First-principles data

Q: What does r2SCAN meta-GGA give for a (100) film of Ag$_{2}$GaSiSr (slab thickness of about 9 Å, indexed in the ordered cell, Ag atoms nearest the surface replaced with Au)?
A: The electronic density of states near the Fermi level (within about 0.2 eV) is 0.330 states/eV per atom.

Task: estimate the GGA-PBEsol result for the CHf$_{6}$N$_{5}$(100) surface (C2/m) (13.5 Å thick film).
Answer: electronic density of states near the Fermi level (within about 0.2 eV) 0.266 states/eV per atom

Q: What does optB88-vdW give for the HfN$_{4}$TiZr$_{2}$(110) surface (P4mm) (11.2 Å thick film)?
A: The electronic density of states near the Fermi level (within about 0.2 eV) is 0.396 states/eV per atom.

Task: estimate the r2SCAN meta-GGA result for Ga$_{2}$PdY (Cmcm).
Answer: electronic density of states near the Fermi level (within about 0.2 eV) 0.382 states/eV per atom

Task: estimate the r2SCAN meta-GGA result for the CuFePd$_{3}$(010) surface (Cmcm) (8.9 Å thick film).
Answer: electronic density of states near the Fermi level (within about 0.2 eV) 0.393 states/eV per atom, electron spin polarization in an energy window around E$_{F}$ -33.72 % and largest local spin magnetic moment μ$_{spin}$ 3.559 Bohr magnetons

Task: estimate the DFT-LDA result for AlAu$_{4}$Pd (Amm2).
Answer: electronic density of states near the Fermi level (within about 0.2 eV) 0.339 states/eV per atom

Task: estimate the optB88-vdW result for the As$_{2}$HfMg(11$\bar{2}$0) surface (R3m) (9.5 Å thick film).
Answer: electronic density of states near the Fermi level (within about 0.2 eV) 0.207 states/eV per atom

Task: estimate the vdW-DF3-opt1 result for the Al$_{4}$Cu$_{3}$Ir$_{4}$Mo(100) surface (C2) (12.2 Å thick film).
Answer: electronic density of states near the Fermi level (within about 0.2 eV) 0.572 states/eV per atom

Task: estimate the GGA-PBEsol result for a (010) film of Y3Au2Zn3 (about 10 Å thick (on the ordered crystal's own axes), with Gd for the outermost Y).
Answer: electronic density of states near the Fermi level (within about 0.2 eV) 1.028 states/eV per atom, electron spin polarization in an energy window around E$_{F}$ -10.05 % and largest local spin magnetic moment μ$_{spin}$ 6.992 Bohr magnetons

Q: What does DFT-LDA give for Ir3Si2 (P-3m1)?
A: The electronic density of states near the Fermi level (within about 0.2 eV) is 0.206 states/eV per atom.

Q: What does HSEsol give for the Cu$_{2}$FeRh(100) surface (I$\bar{4}$m2) (7.3 Å thick film)?
A: The electronic density of states near the Fermi level (within about 0.2 eV) is 0.319 states/eV per atom, the electron spin polarization in an energy window around E$_{F}$ is -42.91 % and the largest local spin magnetic moment μ$_{spin}$ is 3.628 Bohr magnetons.

Task: estimate the r2SCAN meta-GGA result for the CoPPd(100) surface (P4/nmm) (7.1 Å thick film) (remark: doubtful).
Answer: electronic density of states near the Fermi level (within about 0.2 eV) 0.547 states/eV per atom

Q: What does HISS give for the CoNi$_{3}$Pt$_{2}$(010) surface (Cm) (5.3 Å thick film)?
A: The electronic density of states near the Fermi level (within about 0.2 eV) is 0.240 states/eV per atom, the electron spin polarization in an energy window around E$_{F}$ is -4.40 % and the largest local spin magnetic moment μ$_{spin}$ is 2.530 Bohr magnetons.

Q: What does vdW-DF-cx give for the (100) surface of Ba2MnO4 (I4/mmm) (9.8 Å film) (remark: not the ground state)?
A: The electronic density of states near the Fermi level (within about 0.2 eV) is 0.332 states/eV per atom, the electron spin polarization in an energy window around E$_{F}$ is 98.09 % and the largest local spin magnetic moment μ$_{spin}$ is 2.815 Bohr magnetons.

Q: What does GGA-PBEsol give for a (10-10) film of GdPdSb (ca. 8 Å thick, outermost palladium exchanged for platinum)?
A: The electronic density of states near the Fermi level (within about 0.2 eV) is 1.151 states/eV per atom, the electron spin polarization in an energy window around E$_{F}$ is -54.45 % and the largest local spin magnetic moment μ$_{spin}$ is 6.996 Bohr magnetons.

Task: estimate the r²SCAN+rVV10 result for PtFeO2 (R-3m).
Answer: electronic density of states near the Fermi level (within about 0.2 eV) 0.460 states/eV per atom, average Fermi velocity 3.256 10⁵ m/s, electron spin polarization in an energy window around E$_{F}$ 2.85 % and largest local spin magnetic moment μ$_{spin}$ 3.933 Bohr magnetons

Q: What does HISS+SOC give for the CuSn$_{2}$(001) surface (Pnma) (5.9 Å thick film)?
A: The electronic density of states near the Fermi level (within about 0.2 eV) is 0.367 states/eV per atom.

Q: What does DFT-LDA give for the CoRh(001) surface (P2/m) (18.9 Å thick film)?
A: The electronic density of states near the Fermi level (within about 0.2 eV) is 1.639 states/eV per atom, the electron spin polarization in an energy window around E$_{F}$ is -9.82 % and the largest local spin magnetic moment μ$_{spin}$ is 1.706 Bohr magnetons.

Task: estimate the SOGGA result for CoFeNi$_{4}$ (Pmm2).
Answer: electronic density of states near the Fermi level (within about 0.2 eV) 1.074 states/eV per atom, electron spin polarization in an energy window around E$_{F}$ -69.13 % and largest local spin magnetic moment μ$_{spin}$ 2.671 Bohr magnetons

Task: estimate the r2SCAN meta-GGA result for the B2 CaHg(110) surface (15.8 Å thick film).
Answer: electronic density of states near the Fermi level (within about 0.2 eV) 0.612 states/eV per atom

Task: estimate the EV93 result for AuCo$_{2}$CuSn$_{4}$ (P$\bar{3}$m1).
Answer: electronic density of states near the Fermi level (within about 0.2 eV) 0.607 states/eV per atom

Q: What does SOGGA give for the rock-salt AsSc(001) surface (10.8 Å thick film)?
A: The electronic density of states near the Fermi level (within about 0.2 eV) is 0.143 states/eV per atom.

Q: What does r²SCAN+SOC give for the (100) surface of LaPdGa2Si (Imm2) (8.4 Å film)?
A: The electronic density of states near the Fermi level (within about 0.2 eV) is 0.448 states/eV per atom.

Q: What does GGA-PBEsol give for the In$_{3}$La$_{5}$(101) surface (I4/mcm) (11.0 Å thick film)?
A: The electronic density of states near the Fermi level (within about 0.2 eV) is 1.216 states/eV per atom.